DFT results

1. GaP (gallium phosphide), P-site vacancy (V_{P}), charge -2, spin 1/2, about C2 symmetry, nucleus: P with 4 Ga at 2.36 to 2.58 Å, 4.01 Å from the atom with the most spin, mean of 2 alike: hybrid DFT (HSE06) (remark: this charge is never the stable one; rough, as it's sensitive to the k-mesh; the isotropic part lacks core polarization) principal ³¹P hyperfine value (smallest in size) 70.4 MHz, principal ³¹P hyperfine value (middle in size) 71.7 MHz, principal ³¹P hyperfine value (largest in size) 82.8 MHz